Simulation summary

Calculations on the dissociation of Ru(acac)2* into Ru(CH$_3$C(O)CHC(CH$_2$)O)(acac)* and H* on the Ru(10$\bar{1}$1) surface (acac: acetylacetonate) with r2SCAN+rVV10//rev-vdW-DF2 (remark: this method puts whole depositions too far uphill) yield a reaction energy relative to isolated adsorbed species, without coadsorbate interactions of -0.94 eV.

With rev-vdW-DF2, we obtain for CHCN(ads) → CH(ads) + CN(ads) on Mo(110) (remark: not checked against measurements) a reaction energy relative to isolated adsorbed species, without coadsorbate interactions of -0.94 eV.